Compound	Symmetry	System	Functional	Remark	Strain-induced change in total energy [meV/atom]
lonsdaleite (carbon)	#194	(0001) biaxial strain, ε∥ = +2%, ε⊥ = 0	PBEsol	doubtful	17.30